DFT results

Within r2SCAN meta-GGA, Ba3CaGeN4 in P1 is found to have a volume of 21.0 Å³ per atom.
monoclinic Cu3O4Si in C2, No. 5 was studied in HSE06 hybrid DFT, where its volume equals 11.2 Å³ per atom.
CaV4CoInSi in Pmma was studied in r2SCAN meta-GGA, where its volume equals 17.2 Å³ per atom.
tetragonal O2Ta3 in P4/mmm, No. 123 was studied in r2SCAN meta-GGA, where its volume equals 14.4 Å³ per atom.
Within r2SCAN meta-GGA, triclinic AlB3Ga2 in P-1, No. 2 is found to have a volume of 12.7 Å³ per atom.
Within r2SCAN meta-GGA, tetragonal Ba2P4SiTi in I-4, No. 82 is found to have a volume of 26.6 Å³ per atom.
monoclinic B2F7Rb in C2, No. 5 was studied in r2SCAN meta-GGA, where its volume equals 14.4 Å³ per atom.
Within r2SCAN+rVV10, orthorhombic AsHgNa in Fddd, No. 70 is found to have a volume of 27.6 Å³ per atom.
Within r2SCAN meta-GGA, orthorhombic SiW9 in Cmmm, No. 65 is found to have a volume of 15.6 Å³ per atom.
trigonal C3CaPd5 in P3, No. 143 was studied in r2SCAN meta-GGA, where its volume equals 14.1 Å³ per atom.
Within r2SCAN meta-GGA, LiHgPb2 in R-3m is found to have a volume of 27.0 Å³ per atom.
Within r2SCAN+rVV10, monoclinic Cu5GaO3S in P2_1/c, No. 14 is found to have a volume of 12.6 Å³ per atom.